Compound & Symmetry & Case & Functional & Result \\
\hline
Ni$_{6}$Zr$_{7}$S$_{14}$ & #143 & start: r²SCAN, carriers: electrons & G0W0@r2SCAN & G0W0 electron effective mass along the lightest direction 1.07 m₀; G0W0 electron effective mass along the heaviest direction 1.30 m₀; assured electron density-of-states effective mass (G0W0) 3.89 m₀; N$_{v}$*K* (electrons, G_0W_0) 6.9; assured Fermi surface complexity factor for electrons from G0W0 5.9 \\
Ag$_{2}$Hg$_{5}$GeS$_{8}$ & #119 & start: r²SCAN, carriers: electrons & G0W0@r2SCAN & G0W0 electron effective mass along the lightest direction 0.14 m₀; G0W0 electron effective mass along the heaviest direction 0.15 m₀; assured electron density-of-states effective mass (G0W0) 0.13 m₀; N$_{v}$*K* (electrons, G_0W_0) 0.9; assured Fermi surface complexity factor for electrons from G0W0 0.9 \\
ZnGeF$_{6}$ & #225 & start: r²SCAN, carriers: electrons & G0W0@r2SCAN & G0W0 electron effective mass along the lightest direction 0.48 m₀; G0W0 electron effective mass along the heaviest direction 0.48 m₀; assured electron density-of-states effective mass (G0W0) 0.48 m₀; N$_{v}$*K* (electrons, G_0W_0) 1; assured Fermi surface complexity factor for electrons from G0W0 1 \\
BaSrBiInO$_{6}$ & #4 & start: HSE06, carriers: electrons & G0W0@HSE06 & G0W0 electron effective mass along the lightest direction 0.33 m₀; G0W0 electron effective mass along the heaviest direction 0.41 m₀; assured electron density-of-states effective mass (G0W0) 0.36 m₀; N$_{v}$*K* (electrons, G_0W_0) 1; assured Fermi surface complexity factor for electrons from G0W0 1 \\
NiZrS$_{2}$ & #156 & start: HSE06, carriers: electrons & G0W0@HSE06 & G0W0 electron effective mass along the lightest direction 0.99 m₀; G0W0 electron effective mass along the heaviest direction 1.03 m₀; assured electron density-of-states effective mass (G0W0) 3.04 m₀; N$_{v}$*K* (electrons, G_0W_0) 5.2; assured Fermi surface complexity factor for electrons from G0W0 5.2 \\
HfZr2Se6 & P-31m & start: r²SCAN, carriers: electrons & G0W0@r2SCAN & G0W0 electron effective mass along the lightest direction 0.44 m₀; G0W0 electron effective mass along the heaviest direction 1.56 m₀; assured electron density-of-states effective mass (G0W0) 1.83 m₀; N$_{v}$*K* (electrons, G_0W_0) 5.7; assured Fermi surface complexity factor for electrons from G0W0 5.7 \\
HgGa$_{4}$As$_{4}$Te & #1 & start: r²SCAN, carriers: electrons & G0W0@r2SCAN & G0W0 electron effective mass along the lightest direction 0.05 m₀; G0W0 electron effective mass along the heaviest direction 0.06 m₀; assured electron density-of-states effective mass (G0W0) 0.05 m₀; N$_{v}$*K* (electrons, G_0W_0) 0.9; assured Fermi surface complexity factor for electrons from G0W0 0.9 \\
ZnGa$_{4}$Sb$_{4}$Te & #1 & start: r²SCAN, carriers: electrons & G0W0@r2SCAN & G0W0 electron effective mass along the lightest direction 0.05 m₀; G0W0 electron effective mass along the heaviest direction 0.06 m₀; assured electron density-of-states effective mass (G0W0) 0.05 m₀; N$_{v}$*K* (electrons, G_0W_0) 0.9; assured Fermi surface complexity factor for electrons from G0W0 0.9 \\
LiBeP & #186 & start: r²SCAN, carriers: both & G0W0@r2SCAN & G0W0 electron effective mass along the lightest direction 0.29 m₀; G0W0 electron effective mass along the heaviest direction 4.25 m₀; assured electron density-of-states effective mass (G0W0) 2.37 m₀; N$_{v}$*K* (electrons, G_0W_0) 13.4; assured Fermi surface complexity factor for electrons from G0W0 13.4; minimum directional hole effective mass (G₀W₀) 0.14 m₀ \\
CaPdO$_{3}$ & #63 & start: r²SCAN, carriers: electrons & G0W0@r2SCAN & G0W0 electron effective mass along the lightest direction 1.30 m₀; G0W0 electron effective mass along the heaviest direction 2.65 m₀; assured electron density-of-states effective mass (G0W0) 4.44 m₀; N$_{v}$*K* (electrons, G_0W_0) 5.6; assured Fermi surface complexity factor for electrons from G0W0 5 \\
ZnGe$_{2}$Se & #31 & - & G0W0@r2SCAN & G0W0 electron effective mass along the lightest direction 0.12 m₀; G0W0 electron effective mass along the heaviest direction 0.15 m₀ \\
K$_{8}$Bi$_{3}$Ta$_{5}$O$_{24}$ & #160 & start: r²SCAN, carriers: electrons & G0W0@r2SCAN & G0W0 electron effective mass along the lightest direction 0.29 m₀; G0W0 electron effective mass along the heaviest direction 0.30 m₀; assured electron density-of-states effective mass (G0W0) 0.46 m₀; N$_{v}$*K* (electrons, G_0W_0) 1.9; assured Fermi surface complexity factor for electrons from G0W0 1.9 \\
ZnInSbTe & #9 & start: r²SCAN, carriers: electrons & G0W0@r2SCAN & G0W0 electron effective mass along the lightest direction 0.07 m₀; G0W0 electron effective mass along the heaviest direction 0.08 m₀; assured electron density-of-states effective mass (G0W0) 0.07 m₀; N$_{v}$*K* (electrons, G_0W_0) 0.9; assured Fermi surface complexity factor for electrons from G0W0 0.9 \\
TiSn$_{3}$O$_{8}$ & #7 & start: r²SCAN, carriers: electrons & G0W0@r2SCAN & G0W0 electron effective mass along the lightest direction 0.23 m₀; G0W0 electron effective mass along the heaviest direction 5.32 m₀; assured electron density-of-states effective mass (G0W0) 0.49 m₀; N$_{v}$*K* (electrons, G_0W_0) 1.5; assured Fermi surface complexity factor for electrons from G0W0 1.5 \\
Sb$_{4}$TeS$_{5}$ & #31 & start: r²SCAN, carriers: electrons & G0W0@r2SCAN & G0W0 electron effective mass along the lightest direction 0.25 m₀; G0W0 electron effective mass along the heaviest direction 4.26 m₀; assured electron density-of-states effective mass (G0W0) 1.32 m₀; N$_{v}$*K* (electrons, G_0W_0) 3.2; assured Fermi surface complexity factor for electrons from G0W0 3.2 \\
K2Pd3Te4 & Fddd & start: r²SCAN, carriers: electrons & G0W0@r2SCAN & G0W0 electron effective mass along the lightest direction 0.48 m₀; G0W0 electron effective mass along the heaviest direction 0.70 m₀; assured electron density-of-states effective mass (G0W0) 1.40 m₀; N$_{v}$*K* (electrons, G_0W_0) 4; assured Fermi surface complexity factor for electrons from G0W0 4 \\